Benchmark for HgBa2CuO4 (P4/mmm)

Lattice constant c. Measurements give 9.509 Å (tetragonal, unspecified oxygen excess), 9.513 Å (tetragonal, oxygen-rich, O4+delta), 9.507 Å and 9.51 Å (Hg-1201). Calculations give 9.658 Å with DFT (r2SCAN), 9.625 Å with DFT-PBEsol and 9.415 Å with DFT (LDA).

Lattice constant a. In the lab it is 3.86 Å (Hg-1201), 3.878 Å, 3.885 Å and 3.85 Å. Calculations give 3.871 Å with DFT-PBEsol, 3.802 Å with DFT (LDA) and 3.886 Å with DFT (r2SCAN).